{"compound": "Cu4MnSi2S7", "space_group": "No. 5", "method": "MACE-MPA-0 (machine-learned potential)", "formation energy [eV/atom]": -0.5}
{"compound": "polar orthorhombic hafnia", "space_group": "No. 29", "system": "uniaxially strained by -2.25% along [001]", "method": "HSE", "mean electron effective mass [m_e]": 1.62}